{"compound": "hexagonal gallium(III) nitride", "system": "fluorine–vacancy defect pair (Fᵢ–Va_Ga), charge +1, spin 3/2, about C3v symmetry, nucleus: Ga with 4 N at 1.94 to 1.96 Å, 4.71 Å from the atom with the most spin, mean of 6 alike", "method": "DD-PBE0 on HSE06 geometries", "remark": "a state with opposed spins is lower; the ground state is unsure; the isotropic part lacks core polarization", "isotropic hf interaction constant a of ⁶⁹Ga [MHz]": 1.93, "anisotropic part (A∥ − a_iso)/2 of the ⁶⁹Ga hyperfine interaction [MHz]": 0.76}
{"compound": "β-gallium(III) oxide", "space_group": "#12", "system": "nitrogen–carbon defect pair (N_O–C_O), charge 0, spin 1/2, on the O site with 3 Ga at a mean 1.87 Å and the O site with 3 Ga at a mean 1.87 Å, about Cs symmetry, nucleus: Ga with 3 O at 1.83 to 1.84 Å and 1 N at 1.97 Å, 2.75 Å from the atom with the most spin, mean of 2 alike", "method": "DD-PBE0 on HSE06 geometries", "remark": "this charge is never the stable one; the isotropic part lacks core polarization", "isotropic hf interaction constant a of ⁶⁹Ga [MHz]": 173, "anisotropic part (A∥ − a_iso)/2 of the ⁶⁹Ga hyperfine interaction [MHz]": 12.0}